DFT results

Cd₃HgS₂SeTe (space group Amm2) by PBEsol -> energy relative to the composition-weighted average of Cd₄S₂SeTe and Hg₄S₂SeTe in their Amm2 forms 9.025 meV per atom